DFT results

1. Pd2GeAs (No. 31): DFT-r2SCAN Allen-Dynes logarithmic average frequency ω_ln calculated with the r2SCAN functional 11.3 meV, defect-free London length λ_L with the r2SCAN functional 52 nm, coherence length ξ of the defect-free superconductor calculated with the r2SCAN functional 317 nm, spread of SC gap Δ(k) over the FS, r2SCAN 45 %, λ⟨ω²⟩ (r2SCAN) 107 meV²
2. HgAs2 (No. 92): DFT-r2SCAN net magnetization 0.00 Bohr magnetons per atom